First-principles data

MACE-MPA-0 (machine-learned potential) predicts that orthorhombic NbZrMo₂Si₈ (niobium zirconium molybdenum silicide) (Amm2) (remark: doubtful: it relaxed to a cell whose proportions differ from the given one's by over 8%; without LO-TO splitting) has a highest zone-center phonon frequency of 401 cm-1.

DFT (PBEsol) gives InAlSb2 (P3m1) a formation energy of -0.08 eV/atom.

DFT (PBEsol) predicts that orthorhombic PbGeSTe (Pmm2) has a lowest optical phonon at the zone centre (negative if imaginary) of -164.1 cm⁻¹.

DFT (PBEsol) gives tetragonal Pb₂ZrTiO₆ (lead zirconium titanium oxide) (P4/mmm) a formation energy of -2.44 eV/atom.

SevenNet-l3i5 (machine-learned potential) predicts that hexagonal LiNa₂CuSe₂ (lithium sodium copper selenide) (P6̄m2) (under biaxial strain of +1% in the (0001) plane) (remark: without LO-TO splitting) has a highest zone-center phonon frequency of 408 cm-1.

MACE-MPA-0+D3(BJ) (machine-learned potential) gives trigonal HgZnS₂ (mercury zinc sulfide) (P3m1) a lowest optical phonon at the zone centre (negative if imaginary) of 44.90 cm⁻¹.

DFT-LDA predicts that monoclinic ZrTiNi₂Si₄ (zirconium titanium nickel silicide) (Pm) (under biaxial strain of +4.5% in the (010) plane) has a lattice constant a of 5.279 Å, a lattice constant b of 3.647 Å, a lattice constant c of 5.771 Å, a density of 5.512 g/cm³, a mean distance to the nearest neighbour of 2.407 Å and a shortest distance from Ni to its first shell of neighbours of 2.317 Å.

DFT (PBE) gives tetragonal BaCuZrO₄ (barium copper zirconium oxide) (I4mm) (at 8 gigapascals) a volume of 13.1 Å³/atom.